First-principles data

formula; symmetry; functional; highest spin magnetic moment among all atomic sites [μ_B]
Sr3CoPtO6; R-3c, rhombohedral; r2SCAN+rVV10; 2.606